DFT results

r2SCAN+rVV10 run on hydroxylated monoclinic HfO2(001), with 7.6 bridging OH per nm², etch step *Hf + *OH + HF(g) → *Hf-F + H2O(g) (HF turning OH into H2O), 1.06 nm² supercell finished: length of the new Hf-F bond in the product = 2.18 Å